Li2MgPb intermetallic (F-43m)
functional: GGA-PBEsol
room-temperature resistivity: 47.3 uOhm cm

AsMn3Pd3Si2 (P-62m)
functional: r²SCAN
formation enthalpy: -0.45 eV/atom

Sn2O(SO4) (C2/m)
functional: r²SCAN
atomic volume: 14.7 Å^3/atom

cerium ruthenium carbide CeRuC2 (Amm2)
functional: r²SCAN
mass density: 7.84 g/cc
E_coh: 6.64 eV/atom
total DOS at the Fermi energy: 0.362 per eV per atom